First-principles data

Crystal  Space group  Case  Method  Near-Fermi-level density of states (DOS, window half-width ≈ 0.2 eV) [states/eV per atom]
MoNbSe4  P-6m2  -  GGA-PBEsol  0.462
GeSiCSn  P3m1  +3.6% uniaxial strain along [0001]  DFT-LDA  0.114